First-principles data

When Ge (Fd-3m) with Ga on 1.56% of the Ge sites (6.8×10²⁰ cm⁻³) (periodic array of neutral dopants, at the undoped r2SCAN lattice, no spin-orbit coupling, conduction band edge taken at L) is calculated with TASK on r²SCAN geometries (remark: not checked against measurements; the band edge that is followed isn't the host's outermost in this method), the calculated host bandgap before doping is 0.786 eV.
We ran r²SCAN on 3C-SiC (F-43m) with P on 1.56% of the Si sites (7.6×10²⁰ cm⁻³) (periodic array of neutral dopants, at the undoped r2SCAN lattice, no spin-orbit coupling) (remark: not checked against measurements) and found that its calculated host bandgap before doping is 1.720 eV.
When a 3C-SiC crystal (F-43m) with 1.8×10²¹ indium atoms per cubic centimeter incorporated on 3.7% of its carbon sites (periodic dopants in the neutral charge state, lattice vectors of the r2SCAN-relaxed undoped host, spin-orbit effects omitted) is calculated with HSE06 on r²SCAN geometries (remark: not checked against measurements), the calculated host bandgap before doping is 2.224 eV and the calculated doping-induced band gap change between the host-like band edges is 0.281 eV.
We ran r²SCAN on Ga-doped Si (Fd-3m, 3.12 at.% substitutional Ga, 1.5×10²¹ cm⁻³) (periodic dopants in the neutral charge state, lattice vectors of the r2SCAN-relaxed undoped host, spin-orbit effects omitted) (remark: not checked against measurements) and found that its calculated host bandgap before doping is 0.779 eV.
When SiGe (F-43m) with C on 6.25% of the Si sites (1.5×10²¹ cm⁻³) (ordered alloy, periodic array of neutral dopants, at the undoped r2SCAN lattice, no spin-orbit coupling) is calculated with LAK on r²SCAN geometries (remark: not checked against measurements), the calculated host bandgap before doping is 1.112 eV.
We ran r²SCAN on β-phase Ga2O3 (C2/m) doped on Ga sites to Sb/(Sb + Ga) = 2.5 at.% (9.5×10²⁰ Sb atoms/cm³) (ordered neutral dopants, site CN = 6 (O neighbors), undoped-host lattice (r2SCAN), site sym. m, w/o SOC) (remark: not checked against measurements) and found that its calculated host bandgap before doping is 2.964 eV and its calculated HOMO–LUMO gap of the doped supercell over the sampled k-points is 1.100 eV.
When 3C-SiC (F-43m) with Sn on 0.926% of the C sites (4.5×10²⁰ cm⁻³) (periodic array of neutral dopants, at the undoped r2SCAN lattice, no spin-orbit coupling) is calculated with r²SCAN (remark: not checked against measurements), the calculated host bandgap before doping is 1.720 eV.
We ran HSE06 on r²SCAN geometries on cubic In2O3 (Ia-3) doped with 1.9×10²¹ cm⁻³ Hf (6.25% of the In sites) (periodically repeated neutral dopants, site with 6 O neighbors and point symmetry 2, r2SCAN lattice constants of the pristine host, no SOC) (remark: not checked against measurements) and found that its calculated host bandgap before doping is 2.587 eV.